Relaxed structures from a DFT study of interstitial N at the prismatic ⟨a⟩ edge dislocation in Ti (P63/mmc)

They can include metastable forms and reference structures, such as a clean host or a free molecule. Learned potentials proposed many of the starting structures, and made any amorphous part.

The defect in the dipole's cell (NTi648), relaxed in PBEsol with the first 430 atoms held:
649
Lattice="39.0903 0 0 1.3669 30.2865 0 0 0 9.1859" pbc="T T T"
Ti 35.373 1.464 0.001
Ti 38.375 1.549 0.001
Ti 20.424 1.571 0.001
Ti 2.349 1.72 0.001
Ti 17.387 1.731 0.001
Ti 5.351 1.794 0.001
Ti 8.366 1.8 0.001
Ti 11.387 1.804 0.001
Ti 14.396 1.802 0.001
Ti 24.913 3.932 0.001
Ti 27.893 3.876 0.001
Ti 30.874 3.868 0.001
Ti 33.861 3.909 0.001
Ti 21.937 4.013 0.001
Ti 36.849 3.979 0.001
Ti 0.764 4.079 0.001
Ti 18.945 4.115 0.001
Ti 3.854 4.269 0.001
Ti 6.862 4.295 0.001
Ti 9.87 4.295 0.001
Ti 12.877 4.305 0.001
Ti 15.878 4.289 0.001
Ti 26.432 6.398 0.001
Ti 29.382 6.362 0.001
Ti 32.337 6.375 0.001
Ti 35.302 6.436 0.001
Ti 23.477 6.478 0.001
Ti 38.282 6.525 0.001
Ti 2.228 6.642 0.002
Ti 20.506 6.574 0.001
Ti 17.483 6.685 0.001
Ti 5.391 6.898 0.001
Ti 8.375 6.884 0.002
Ti 11.351 6.891 0.001
Ti 14.333 6.92 0.001
Ti 27.943 8.894 0.002
Ti 30.827 8.877 0.002
Ti 33.71 8.913 0.002
Ti 25.071 8.961 0.001
Ti 36.578 9 0.001
Ti 22.211 9.059 0.001
Ti 39.423 9.109 0.001
Ti 19.377 9.171 0.001
Ti 3.113 9.296 0.001
Ti 16.602 9.344 0.001
Ti 5.839 9.607 0.001
Ti 8.523 9.632 0
Ti 11.192 9.638 0.001
Ti 13.875 9.627 0
Ti 35.054 11.508 0.001
Ti 23.729 11.575 0.001
Ti 37.869 11.627 0.001
Ti 20.923 11.703 0.001
Ti 1.561 11.802 0.001
Ti 18.141 11.864 0.001
Ti 4.327 12.024 0.001
Ti 15.372 12.058 0
Ti 7.117 12.158 0
Ti 9.85 12.176 0
Ti 12.583 12.172 0
Ti 39.161 14.312 0.001
Ti 19.621 14.385 0.001
Ti 2.85 14.49 0
Ti 16.836 14.532 0
Ti 5.649 14.619 0
Ti 14.035 14.642 0
Ti 8.451 14.713 0
Ti 11.234 14.721 0
Ti 1.383 16.986 0.001
Ti 18.288 17.035 0.001
Ti 4.19 17.102 0
Ti 15.478 17.134 0
Ti 7.008 17.199 0
Ti 12.66 17.216 0
Ti 9.834 17.254 0
Ti 2.712 19.585 0
Ti 16.933 19.626 0.001
Ti 5.546 19.679 0
Ti 8.393 19.742 0
Ti 14.098 19.705 0
Ti 11.25 19.751 0
Ti 4.048 22.139 0
Ti 6.919 22.209 0
Ti 9.806 22.24 0
Ti 12.693 22.23 0
Ti 15.567 22.177 0
Ti 2.381 24.583 0.001
Ti 17.145 24.63 0.001
Ti 5.343 24.656 0.001
Ti 8.299 24.703 0.001
Ti 11.252 24.716 0.001
Ti 14.201 24.69 0
Ti 39.858 26.967 0.001
Ti 3.774 27.076 0.001
Ti 6.763 27.138 0.001
Ti 15.732 27.129 0.001
Ti 18.709 27.059 0.001
Ti 9.754 27.17 0.001
Ti 12.748 27.167 0.001
Ti 38.268 29.313 0.001
Ti 2.236 29.48 0.001
Ti 20.234 29.476 0.001
Ti 5.241 29.573 0.001
Ti 8.236 29.614 0.001
Ti 11.249 29.623 0.001
Ti 14.257 29.614 0.001
Ti 17.243 29.571 0.001
Ti 36.899 0.769 2.298
Ti 0.867 0.935 2.298
Ti 18.854 0.921 2.297
Ti 3.864 1.004 2.298
Ti 6.856 1.041 2.298
Ti 9.875 1.048 2.298
Ti 12.889 1.037 2.298
Ti 15.872 0.995 2.297
Ti 26.385 3.129 2.298
Ti 32.376 3.125 2.298
Ti 23.403 3.187 2.298
Ti 35.368 3.178 2.298
Ti 20.412 3.292 2.297
Ti 38.373 3.281 2.298
Ti 2.346 3.454 2.298
Ti 5.339 3.489 2.298
Ti 8.357 3.471 2.298
Ti 11.383 3.473 2.298
Ti 14.395 3.491 2.297
Ti 17.376 3.454 2.297
Ti 24.949 5.619 2.298
Ti 27.9 5.572 2.298
Ti 30.854 5.567 2.298
Ti 33.814 5.604 2.298
Ti 22 5.694 2.297
Ti 36.776 5.669 2.298
Ti 0.678 5.772 2.298
Ti 19.022 5.796 2.297
Ti 3.771 5.925 2.298
Ti 6.843 5.861 2.298
Ti 9.865 5.852 2.298
Ti 12.887 5.869 2.298
Ti 15.95 5.94 2.297
Ti 29.377 8.042 2.298
Ti 23.627 8.146 2.298
Ti 26.494 8.072 2.298
Ti 32.266 8.056 2.298
Ti 35.148 8.111 2.298
Ti 20.787 8.239 2.297
Ti 38.002 8.199 2.298
Ti 1.756 8.311 2.298
Ti 7.156 8.42 2.299
Ti 9.861 8.409 2.297
Ti 12.566 8.43 2.298
Ti 17.958 8.35 2.297
Ti 4.507 8.522 2.297
Ti 15.214 8.545 2.297
Ti 27.948 10.547 2.298
Ti 30.805 10.533 2.298
Ti 25.107 10.613 2.298
Ti 33.66 10.571 2.298
Ti 22.278 10.708 2.297
Ti 36.501 10.655 2.298
Ti 19.467 10.822 2.297
Ti 39.325 10.765 2.298
Ti 3.027 10.933 2.298
Ti 8.491 11.031 2.296
Ti 11.216 11.036 2.297
Ti 16.682 10.976 2.297
Ti 5.783 11.106 2.297
Ti 13.925 11.126 2.296
Ti 37.844 13.247 2.298
Ti 20.94 13.322 2.297
Ti 1.539 13.408 2.297
Ti 18.159 13.468 2.297
Ti 4.312 13.583 2.297
Ti 15.382 13.616 2.296
Ti 7.101 13.678 2.296
Ti 9.845 13.676 2.296
Ti 12.59 13.691 2.296
Ti 39.16 15.911 2.297
Ti 2.842 16.089 2.297
Ti 16.836 16.133 2.297
Ti 5.642 16.208 2.297
Ti 14.029 16.231 2.296
Ti 8.444 16.283 2.297
Ti 11.225 16.29 2.296
Ti 1.352 18.601 2.297
Ti 4.16 18.729 2.297
Ti 18.306 18.656 2.297
Ti 6.988 18.82 2.297
Ti 12.653 18.835 2.297
Ti 15.484 18.76 2.297
Ti 9.82 18.866 2.297
Ti 2.621 21.239 2.297
Ti 5.482 21.335 2.297
Ti 16.987 21.277 2.297
Ti 8.358 21.395 2.297
Ti 11.242 21.402 2.297
Ti 14.12 21.357 2.297
Ti 3.851 23.811 2.297
Ti 15.668 23.847 2.297
Ti 6.816 23.886 2.297
Ti 9.772 23.919 2.297
Ti 12.721 23.905 2.297
Ti 2.291 26.268 2.297
Ti 5.279 26.346 2.297
Ti 17.201 26.312 2.297
Ti 8.265 26.399 2.297
Ti 11.247 26.414 2.297
Ti 14.226 26.38 2.297
Ti 39.85 28.698 2.297
Ti 3.764 28.789 2.297
Ti 6.75 28.849 2.297
Ti 15.731 28.833 2.297
Ti 18.706 28.764 2.297
Ti 9.744 28.885 2.297
Ti 12.745 28.879 2.297
Ti 35.373 1.464 4.594
Ti 38.375 1.549 4.594
Ti 20.424 1.571 4.594
Ti 2.349 1.72 4.594
Ti 17.387 1.73 4.594
Ti 5.351 1.794 4.594
Ti 8.366 1.8 4.594
Ti 11.387 1.803 4.594
Ti 14.396 1.802 4.594
Ti 24.913 3.932 4.594
Ti 27.893 3.875 4.594
Ti 30.874 3.868 4.594
Ti 33.861 3.909 4.594
Ti 21.937 4.013 4.594
Ti 36.849 3.979 4.594
Ti 0.764 4.079 4.594
Ti 18.945 4.115 4.594
Ti 3.854 4.269 4.594
Ti 6.862 4.295 4.594
Ti 9.87 4.295 4.594
Ti 12.877 4.305 4.594
Ti 15.878 4.289 4.594
Ti 26.432 6.398 4.594
Ti 29.382 6.362 4.594
Ti 32.337 6.375 4.594
Ti 35.302 6.436 4.594
Ti 23.477 6.478 4.594
Ti 38.282 6.525 4.594
Ti 2.228 6.642 4.595
Ti 20.506 6.574 4.594
Ti 17.483 6.685 4.594
Ti 5.39 6.898 4.594
Ti 8.375 6.884 4.595
Ti 11.351 6.89 4.594
Ti 14.332 6.92 4.594
Ti 27.943 8.894 4.594
Ti 30.827 8.877 4.595
Ti 33.71 8.913 4.595
Ti 25.071 8.961 4.594
Ti 36.578 9 4.594
Ti 22.211 9.059 4.594
Ti 39.423 9.109 4.594
Ti 19.377 9.171 4.594
Ti 3.113 9.296 4.594
Ti 16.602 9.344 4.594
Ti 5.839 9.607 4.594
Ti 8.523 9.632 4.593
Ti 11.192 9.638 4.594
Ti 13.875 9.628 4.593
Ti 35.054 11.508 4.594
Ti 23.729 11.575 4.594
Ti 37.869 11.626 4.594
Ti 20.923 11.703 4.594
Ti 1.561 11.802 4.594
Ti 18.142 11.864 4.594
Ti 4.327 12.024 4.593
Ti 15.372 12.058 4.593
Ti 7.117 12.158 4.593
Ti 9.85 12.176 4.593
Ti 12.583 12.172 4.593
Ti 39.161 14.313 4.594
Ti 19.621 14.385 4.594
Ti 2.85 14.49 4.593
Ti 16.836 14.532 4.593
Ti 5.649 14.619 4.593
Ti 14.035 14.642 4.593
Ti 8.451 14.714 4.593
Ti 11.234 14.721 4.593
Ti 1.383 16.986 4.594
Ti 18.288 17.035 4.594
Ti 4.19 17.102 4.593
Ti 15.478 17.134 4.593
Ti 7.008 17.199 4.593
Ti 12.66 17.216 4.593
Ti 9.834 17.254 4.593
Ti 2.712 19.585 4.593
Ti 16.933 19.626 4.593
Ti 5.546 19.679 4.593
Ti 8.393 19.742 4.593
Ti 14.098 19.705 4.593
Ti 11.25 19.751 4.593
Ti 4.048 22.139 4.593
Ti 6.919 22.209 4.593
Ti 9.806 22.24 4.593
Ti 12.693 22.23 4.593
Ti 15.567 22.177 4.593
Ti 2.381 24.582 4.593
Ti 17.145 24.63 4.593
Ti 5.343 24.656 4.594
Ti 8.299 24.703 4.593
Ti 11.252 24.716 4.593
Ti 14.201 24.69 4.593
Ti 39.858 26.967 4.594
Ti 3.774 27.076 4.594
Ti 6.763 27.138 4.594
Ti 15.732 27.129 4.594
Ti 18.709 27.059 4.594
Ti 9.754 27.17 4.594
Ti 12.748 27.167 4.594
Ti 38.268 29.313 4.594
Ti 2.236 29.48 4.594
Ti 20.234 29.476 4.594
Ti 5.241 29.573 4.594
Ti 8.236 29.614 4.594
Ti 11.249 29.623 4.594
Ti 14.257 29.615 4.594
Ti 17.243 29.571 4.594
Ti 36.899 0.769 6.89
Ti 0.867 0.935 6.891
Ti 18.854 0.92 6.89
Ti 3.864 1.004 6.89
Ti 6.856 1.041 6.891
Ti 9.875 1.048 6.891
Ti 12.889 1.037 6.89
Ti 15.872 0.995 6.89
Ti 26.385 3.129 6.891
Ti 32.376 3.125 6.891
Ti 23.403 3.187 6.89
Ti 35.368 3.178 6.891
Ti 20.412 3.292 6.89
Ti 38.373 3.281 6.891
Ti 2.346 3.454 6.891
Ti 5.339 3.489 6.891
Ti 8.357 3.471 6.891
Ti 11.383 3.473 6.891
Ti 14.395 3.491 6.89
Ti 17.376 3.454 6.89
Ti 24.949 5.619 6.891
Ti 27.901 5.572 6.891
Ti 30.854 5.567 6.891
Ti 33.814 5.604 6.891
Ti 22 5.694 6.89
Ti 36.776 5.669 6.891
Ti 0.678 5.773 6.891
Ti 19.022 5.796 6.89
Ti 3.771 5.925 6.891
Ti 6.843 5.861 6.89
Ti 9.865 5.852 6.891
Ti 12.887 5.869 6.891
Ti 15.95 5.94 6.89
Ti 29.377 8.042 6.891
Ti 23.627 8.146 6.891
Ti 26.494 8.072 6.891
Ti 32.266 8.056 6.891
Ti 35.148 8.111 6.891
Ti 20.787 8.239 6.89
Ti 38.002 8.199 6.891
Ti 1.756 8.311 6.891
Ti 7.156 8.42 6.893
Ti 9.861 8.409 6.89
Ti 12.566 8.43 6.89
Ti 17.958 8.35 6.89
Ti 4.507 8.522 6.89
Ti 15.214 8.545 6.89
Ti 27.948 10.547 6.891
Ti 30.805 10.533 6.891
Ti 25.107 10.613 6.891
Ti 33.66 10.571 6.891
Ti 22.278 10.708 6.89
Ti 36.501 10.655 6.891
Ti 19.467 10.822 6.89
Ti 39.325 10.765 6.891
Ti 3.027 10.933 6.891
Ti 8.491 11.031 6.889
Ti 11.216 11.037 6.89
Ti 16.682 10.977 6.89
Ti 5.783 11.106 6.89
Ti 13.925 11.126 6.889
Ti 37.844 13.247 6.891
Ti 20.94 13.322 6.89
Ti 1.539 13.408 6.89
Ti 18.159 13.468 6.89
Ti 4.312 13.583 6.89
Ti 15.382 13.616 6.889
Ti 7.101 13.678 6.889
Ti 9.845 13.676 6.89
Ti 12.59 13.691 6.889
Ti 39.16 15.911 6.89
Ti 2.842 16.089 6.89
Ti 16.835 16.133 6.89
Ti 5.642 16.209 6.89
Ti 14.029 16.231 6.89
Ti 8.444 16.283 6.89
Ti 11.226 16.29 6.89
Ti 1.352 18.601 6.89
Ti 4.16 18.729 6.89
Ti 18.306 18.656 6.89
Ti 6.988 18.82 6.89
Ti 12.653 18.835 6.89
Ti 15.484 18.76 6.89
Ti 9.82 18.866 6.89
Ti 2.621 21.239 6.89
Ti 5.482 21.335 6.89
Ti 16.987 21.277 6.89
Ti 8.358 21.395 6.89
Ti 11.242 21.402 6.89
Ti 14.12 21.357 6.89
Ti 3.851 23.811 6.89
Ti 15.668 23.847 6.89
Ti 6.816 23.886 6.89
Ti 9.772 23.919 6.89
Ti 12.721 23.905 6.89
Ti 2.291 26.268 6.89
Ti 5.279 26.346 6.89
Ti 17.201 26.312 6.89
Ti 8.265 26.399 6.89
Ti 11.247 26.414 6.89
Ti 14.226 26.38 6.89
Ti 39.85 28.698 6.89
Ti 3.764 28.789 6.89
Ti 6.75 28.849 6.89
Ti 15.731 28.832 6.89
Ti 18.706 28.764 6.89
Ti 9.744 28.885 6.89
Ti 12.745 28.879 6.89
Ti 26.39 1.42 0
Ti 29.389 1.389 0.003
Ti 32.389 1.414 0
Ti 23.407 1.485 0.001
Ti 29.386 11.415 0.001
Ti 32.225 11.428 0
Ti 26.554 11.475 -0.001
Ti 33.586 14.03 0
Ti 25.188 14.095 0
Ti 36.386 14.143 0.001
Ti 22.401 14.23 0
Ti 23.86 16.754 0.006
Ti 37.692 16.821 0.001
Ti 21.081 16.902 0.004
Ti 33.458 19.15 0.008
Ti 25.332 19.254 0.036
Ti 36.204 19.305 0.001
Ti 38.986 19.469 0
Ti 34.734 21.742 0
Ti 1.203 22.045 0
Ti 21.252 21.997 0.005
Ti 18.422 22.094 0
Ti 26.217 24.364 0.024
Ti 20.1 24.55 0.001
Ti 38.475 24.48 0.001
Ti 30.774 26.815 0.009
Ti 21.705 26.944 0.001
Ti 32.28 29.232 0.003
Ti 26.24 29.267 0.006
Ti 35.278 29.256 0.001
Ti 29.402 21.876 0.212
Ti 24.872 0.694 2.297
Ti 27.872 0.662 2.297
Ti 30.9 0.663 2.297
Ti 33.897 0.688 2.297
Ti 21.884 0.767 2.297
Ti 29.379 3.108 2.297
Ti 29.374 13.028 2.297
Ti 32.213 13.045 2.297
Ti 26.549 13.092 2.297
Ti 35.034 13.133 2.297
Ti 23.736 13.193 2.297
Ti 30.781 15.529 2.296
Ti 27.979 15.565 2.296
Ti 33.585 15.609 2.296
Ti 25.183 15.675 2.296
Ti 36.381 15.736 2.297
Ti 22.395 15.828 2.297
Ti 19.617 15.992 2.297
Ti 29.405 18.045 2.295
Ti 26.641 18.086 2.296
Ti 32.132 18.057 2.295
Ti 34.915 18.195 2.296
Ti 23.856 18.342 2.296
Ti 37.671 18.416 2.296
Ti 21.1 18.522 2.296
Ti 28.023 20.494 2.296
Ti 30.788 20.544 2.295
Ti 33.434 20.631 2.295
Ti 25.411 20.913 2.294
Ti 36.126 20.919 2.296
Ti 22.661 21.038 2.295
Ti 38.88 21.12 2.297
Ti 19.837 21.171 2.296
N 29.372 21.979 2.295
Ti 27.822 23.345 2.296
Ti 30.788 23.442 2.296
Ti 33.771 23.376 2.296
Ti 24.618 23.564 2.297
Ti 36.907 23.603 2.296
Ti 21.619 23.669 2.296
Ti 39.955 23.716 2.297
Ti 18.629 23.758 2.297
Ti 26.242 26.005 2.296
Ti 29.243 25.994 2.296
Ti 32.297 25.999 2.296
Ti 35.292 25.995 2.296
Ti 23.18 26.114 2.296
Ti 20.176 26.228 2.297
Ti 38.375 26.166 2.297
Ti 24.724 28.518 2.297
Ti 27.739 28.485 2.296
Ti 30.754 28.494 2.296
Ti 33.786 28.476 2.297
Ti 36.789 28.529 2.297
Ti 21.697 28.667 2.297
Ti 29.403 21.875 4.379
Ti 26.389 1.42 4.595
Ti 29.39 1.39 4.592
Ti 32.389 1.413 4.595
Ti 23.407 1.484 4.594
Ti 29.386 11.415 4.595
Ti 32.225 11.428 4.595
Ti 26.554 11.475 4.596
Ti 27.994 14.002 4.597
Ti 30.787 13.965 4.596
Ti 33.586 14.03 4.594
Ti 25.188 14.095 4.594
Ti 36.386 14.143 4.594
Ti 22.401 14.229 4.595
Ti 26.633 16.611 4.606
Ti 29.405 16.562 4.594
Ti 32.141 16.565 4.599
Ti 34.922 16.654 4.594
Ti 23.86 16.754 4.588
Ti 37.692 16.821 4.592
Ti 21.082 16.903 4.59
Ti 33.458 19.15 4.583
Ti 28.051 19.162 4.619
Ti 30.758 19.239 4.609
Ti 25.332 19.254 4.556
Ti 36.204 19.305 4.591
Ti 22.557 19.402 4.598
Ti 19.756 19.526 4.595
Ti 38.985 19.469 4.593
Ti 34.734 21.741 4.593
Ti 24.056 21.874 4.596
Ti 32.104 21.86 4.641
Ti 37.465 21.933 4.595
Ti 1.203 22.045 4.593
Ti 21.252 21.998 4.587
Ti 18.422 22.094 4.594
Ti 35.351 24.344 4.595
Ti 23.092 24.447 4.608
Ti 26.216 24.365 4.569
Ti 32.287 24.424 4.595
Ti 20.1 24.55 4.593
Ti 29.25 24.461 4.636
Ti 38.475 24.48 4.593
Ti 24.734 26.796 4.596
Ti 27.727 26.808 4.598
Ti 30.774 26.815 4.583
Ti 33.804 26.785 4.599
Ti 36.799 26.794 4.597
Ti 21.705 26.944 4.592
Ti 29.248 29.233 4.598
Ti 32.28 29.232 4.59
Ti 23.26 29.325 4.596
Ti 26.241 29.267 4.588
Ti 35.279 29.256 4.593
Ti 26.75 21.776 4.692
Ti 24.871 0.69 6.89
Ti 27.879 0.669 6.89
Ti 30.896 0.662 6.89
Ti 33.898 0.686 6.891
Ti 21.881 0.768 6.89
Ti 29.382 3.107 6.891
Ti 29.374 13.031 6.89
Ti 26.549 13.101 6.89
Ti 32.212 13.05 6.89
Ti 35.034 13.135 6.89
Ti 23.737 13.194 6.89
Ti 30.779 15.543 6.889
Ti 27.981 15.588 6.889
Ti 33.582 15.615 6.889
Ti 25.177 15.686 6.889
Ti 36.382 15.74 6.89
Ti 22.395 15.836 6.89
Ti 19.62 15.99 6.89
Ti 29.398 18.098 6.888
Ti 32.131 18.085 6.888
Ti 26.623 18.167 6.889
Ti 34.903 18.206 6.888
Ti 23.879 18.329 6.889
Ti 37.666 18.413 6.889
Ti 21.099 18.507 6.889
Ti 30.738 20.639 6.887
Ti 33.407 20.622 6.888
Ti 28.131 20.655 6.889
Ti 25.377 20.775 6.888
Ti 36.117 20.921 6.889
Ti 22.639 21.052 6.888
Ti 38.88 21.117 6.89
Ti 19.839 21.175 6.889
Ti 33.737 23.348 6.889
Ti 27.77 23.429 6.888
Ti 30.768 23.408 6.888
Ti 24.719 23.521 6.889
Ti 36.914 23.604 6.889
Ti 21.607 23.652 6.889
Ti 39.955 23.715 6.89
Ti 18.625 23.762 6.89
Ti 26.252 25.978 6.889
Ti 29.267 26.029 6.888
Ti 32.262 25.984 6.889
Ti 35.279 25.987 6.889
Ti 23.182 26.122 6.889
Ti 20.182 26.225 6.89
Ti 38.379 26.166 6.89
Ti 24.736 28.52 6.89
Ti 27.721 28.495 6.889
Ti 30.771 28.488 6.889
Ti 33.783 28.48 6.89
Ti 36.785 28.529 6.89
Ti 21.696 28.664 6.89
Ti 26.75 21.777 9.078
Ti 32.104 21.86 9.134
Ti 29.249 24.462 9.14
Ti 27.994 14.002 9.182
Ti 30.787 13.965 9.183
Ti 26.633 16.611 9.173
Ti 29.405 16.562 9.183
Ti 32.141 16.565 9.179
Ti 34.922 16.655 9.184
Ti 28.051 19.163 9.159
Ti 30.758 19.241 9.167
Ti 22.557 19.402 9.18
Ti 19.756 19.526 9.184
Ti 24.056 21.873 9.179
Ti 37.465 21.933 9.183
Ti 35.35 24.344 9.184
Ti 23.092 24.447 9.17
Ti 32.287 24.424 9.183
Ti 24.734 26.796 9.182
Ti 27.728 26.808 9.18
Ti 33.804 26.785 9.18
Ti 36.799 26.794 9.183
Ti 29.248 29.233 9.181
Ti 23.261 29.325 9.184

The defect in the perfect supercell (NTi256), relaxed in PBEsol with the first 40 atoms held:
257
Lattice="23.2114 0 0 11.6057 20.1017 0 0 0 9.1859" pbc="T T T"
Ti 14.507 1.675 0
Ti 14.507 6.701 0
Ti 10.155 9.213 0
Ti 18.859 9.213 0
Ti 23.212 11.726 0
Ti 26.113 11.726 0
Ti 29.014 11.726 0
Ti 24.662 14.239 0
Ti 27.564 14.239 0
Ti 26.113 16.751 0
Ti 14.507 3.35 2.297
Ti 13.056 5.863 2.297
Ti 15.958 5.863 2.297
Ti 11.606 8.376 2.297
Ti 14.507 8.376 2.297
Ti 17.409 8.376 2.297
Ti 7.254 10.888 2.297
Ti 21.761 10.888 2.297
Ti 26.113 13.401 2.297
Ti 26.113 18.427 2.297
Ti 14.507 1.675 4.593
Ti 14.507 6.701 4.593
Ti 10.155 9.213 4.593
Ti 18.859 9.213 4.593
Ti 23.212 11.726 4.593
Ti 26.113 11.726 4.593
Ti 29.014 11.726 4.593
Ti 24.662 14.239 4.593
Ti 27.564 14.239 4.593
Ti 26.113 16.751 4.593
Ti 14.507 3.35 6.889
Ti 13.056 5.863 6.889
Ti 15.958 5.863 6.889
Ti 11.606 8.376 6.889
Ti 14.507 8.376 6.889
Ti 17.409 8.376 6.889
Ti 7.254 10.888 6.889
Ti 21.761 10.888 6.889
Ti 26.113 13.401 6.889
Ti 26.113 18.427 6.889
Ti 2.903 1.665 0.029
Ti 5.825 1.688 0.025
Ti 8.712 1.677 0.001
Ti 11.608 1.676 -0.001
Ti 20.304 1.677 0.001
Ti 23.19 1.687 0.026
Ti 4.354 4.196 0.002
Ti 7.259 4.194 0
Ti 10.158 4.19 0.001
Ti 13.058 4.189 0
Ti 15.958 4.189 0
Ti 18.858 4.19 0
Ti 21.757 4.194 0
Ti 24.661 4.195 0.002
Ti 5.805 6.702 0.001
Ti 8.706 6.702 -0.001
Ti 11.607 6.702 0
Ti 17.409 6.702 0
Ti 20.31 6.703 -0.001
Ti 23.211 6.701 0.001
Ti 26.114 6.704 0.002
Ti 7.255 9.215 -0.001
Ti 13.058 9.213 0
Ti 15.959 9.212 0
Ti 21.761 9.215 -0.001
Ti 24.663 9.214 0
Ti 27.564 9.214 0
Ti 8.705 11.726 -0.001
Ti 14.508 11.724 0.001
Ti 17.411 11.725 0
Ti 20.312 11.725 -0.001
Ti 10.156 14.238 0.001
Ti 13.056 14.232 0.001
Ti 15.961 14.233 0.001
Ti 18.86 14.237 0.001
Ti 21.762 14.239 0
Ti 30.465 14.239 0
Ti 11.601 16.746 0.002
Ti 14.507 16.728 0.027
Ti 17.415 16.747 0.002
Ti 20.313 16.75 0.002
Ti 23.212 16.751 0
Ti 29.015 16.752 0
Ti 31.914 16.75 0.002
Ti 13.066 19.27 0.034
Ti 15.949 19.27 0.031
Ti 18.868 19.262 0.003
Ti 21.764 19.265 0.001
Ti 24.664 19.264 0
Ti 27.564 19.265 -0.001
Ti 30.464 19.266 0.001
Ti 33.359 19.263 0.002
Ti 1.433 0.848 2.302
Ti 4.367 0.847 2.301
Ti 7.261 0.832 2.3
Ti 10.159 0.837 2.297
Ti 13.056 0.837 2.296
Ti 15.955 0.837 2.296
Ti 18.852 0.837 2.297
Ti 21.75 0.832 2.298
Ti 8.702 3.349 2.293
Ti 11.606 3.349 2.296
Ti 17.407 3.349 2.296
Ti 20.31 3.35 2.293
Ti 2.901 3.373 2.295
Ti 5.803 3.36 2.299
Ti 23.208 3.36 2.299
Ti 4.352 5.872 2.297
Ti 7.255 5.867 2.297
Ti 10.154 5.864 2.296
Ti 18.858 5.864 2.296
Ti 21.757 5.867 2.297
Ti 24.66 5.872 2.296
Ti 5.803 8.379 2.296
Ti 8.704 8.376 2.296
Ti 20.309 8.377 2.296
Ti 23.209 8.379 2.295
Ti 26.112 8.379 2.298
Ti 10.153 10.886 2.296
Ti 13.055 10.888 2.296
Ti 15.958 10.887 2.296
Ti 18.86 10.887 2.296
Ti 24.661 10.889 2.296
Ti 27.562 10.889 2.297
Ti 8.7 13.397 2.296
Ti 11.602 13.395 2.297
Ti 14.507 13.401 2.294
Ti 17.41 13.396 2.297
Ti 20.312 13.397 2.296
Ti 23.212 13.399 2.296
Ti 29.012 13.4 2.297
Ti 10.145 15.907 2.297
Ti 13.046 15.907 2.299
Ti 15.964 15.906 2.299
Ti 18.866 15.907 2.297
Ti 21.763 15.911 2.298
Ti 24.662 15.912 2.297
Ti 27.561 15.912 2.297
Ti 30.46 15.911 2.298
Ti 11.582 18.413 2.296
Ti 14.506 18.405 2.304
Ti 17.429 18.414 2.295
Ti 20.318 18.422 2.297
Ti 23.215 18.425 2.296
Ti 29.009 18.425 2.296
Ti 31.905 18.422 2.297
Ti 2.901 1.693 4.587
Ti 5.824 1.688 4.594
Ti 8.714 1.68 4.592
Ti 11.611 1.677 4.593
Ti 17.404 1.677 4.593
Ti 20.301 1.68 4.591
Ti 23.192 1.688 4.595
Ti 4.362 4.195 4.591
Ti 7.263 4.194 4.592
Ti 10.159 4.19 4.591
Ti 13.058 4.189 4.593
Ti 15.958 4.19 4.593
Ti 18.857 4.191 4.591
Ti 21.753 4.194 4.593
Ti 24.654 4.195 4.59
Ti 5.806 6.706 4.593
Ti 8.708 6.704 4.593
Ti 11.608 6.702 4.593
Ti 17.408 6.702 4.593
Ti 20.308 6.705 4.594
Ti 23.21 6.706 4.592
Ti 26.113 6.7 4.596
Ti 7.255 9.215 4.593
Ti 13.058 9.213 4.593
Ti 15.959 9.212 4.593
Ti 21.761 9.215 4.593
Ti 24.662 9.214 4.593
Ti 27.565 9.214 4.593
Ti 8.705 11.725 4.593
Ti 11.605 11.722 4.593
Ti 14.509 11.722 4.591
Ti 17.411 11.722 4.594
Ti 20.311 11.725 4.593
Ti 10.154 14.235 4.593
Ti 13.056 14.228 4.592
Ti 15.96 14.229 4.593
Ti 18.863 14.234 4.593
Ti 21.762 14.238 4.593
Ti 30.466 14.238 4.593
Ti 11.605 16.741 4.59
Ti 14.508 16.727 4.596
Ti 17.411 16.741 4.59
Ti 20.31 16.752 4.596
Ti 23.212 16.753 4.593
Ti 29.014 16.753 4.593
Ti 31.917 16.752 4.596
Ti 13.039 19.255 4.588
Ti 15.976 19.255 4.587
Ti 18.87 19.269 4.592
Ti 21.767 19.265 4.593
Ti 24.664 19.265 4.593
Ti 27.563 19.265 4.593
Ti 30.461 19.265 4.593
Ti 33.357 19.268 4.59
Ti 1.457 0.831 6.86
Ti 4.343 0.832 6.858
Ti 7.26 0.839 6.887
Ti 10.155 0.837 6.888
Ti 13.056 0.837 6.89
Ti 15.956 0.837 6.89
Ti 18.857 0.837 6.887
Ti 21.75 0.839 6.886
Ti 2.901 3.374 6.861
Ti 5.807 3.356 6.887
Ti 8.706 3.351 6.888
Ti 11.605 3.35 6.889
Ti 17.408 3.351 6.889
Ti 20.306 3.351 6.888
Ti 23.205 3.356 6.887
Ti 4.353 5.869 6.889
Ti 7.253 5.864 6.888
Ti 10.154 5.862 6.889
Ti 18.859 5.862 6.889
Ti 21.759 5.864 6.888
Ti 24.659 5.868 6.888
Ti 5.803 8.377 6.891
Ti 8.704 8.376 6.89
Ti 20.309 8.377 6.89
Ti 23.21 8.377 6.89
Ti 26.112 8.377 6.889
Ti 10.154 10.887 6.89
Ti 13.056 10.888 6.889
Ti 15.957 10.888 6.89
Ti 18.859 10.887 6.89
Ti 24.661 10.889 6.89
Ti 27.562 10.888 6.89
Ti 8.702 13.399 6.89
Ti 11.604 13.399 6.888
Ti 14.506 13.398 6.888
Ti 17.409 13.4 6.889
Ti 20.31 13.399 6.89
Ti 23.211 13.4 6.89
Ti 29.012 13.4 6.89
Ti 10.148 15.908 6.889
Ti 13.053 15.904 6.887
Ti 15.959 15.906 6.888
Ti 18.862 15.909 6.889
Ti 21.762 15.912 6.889
Ti 24.661 15.913 6.89
Ti 27.562 15.913 6.89
Ti 30.462 15.912 6.889
Ti 11.583 18.414 6.864
Ti 14.505 18.437 6.861
Ti 17.428 18.414 6.863
Ti 20.316 18.424 6.889
Ti 23.213 18.426 6.891
Ti 29.011 18.426 6.89
Ti 31.907 18.424 6.889
N 2.901 0 8.038
Ti 17.407 1.676 9.184
Ti 11.606 11.724 9.185
